{"compound": "CaCoGe (calcium cobalt germanide)", "space_group": "P4/nmm, no. 129", "system": "at 3 GPa", "method": "mBEEF", "average volume per atom [Å³/atom]": 18.0}
{"compound": "Cs2O8IBr", "space_group": "I-4m2", "method": "MACE-MPA-0+D3(BJ) (machine-learned potential)", "average volume per atom [Å³/atom]": 22.2}
{"compound": "ordered Ta2.5Nb2.5Mn", "space_group": "Pmm2, no. 25", "system": "Pmm2-ordered, unlike-pair fraction 41%", "method": "MACE-MPA-0 (machine-learned potential)", "average volume per atom [Å³/atom]": 17.0}
{"compound": "LiFeS2 (lithium iron sulfide)", "space_group": "I-42d, no. 122", "method": "PBEsol", "average volume per atom [Å³/atom]": 18.9}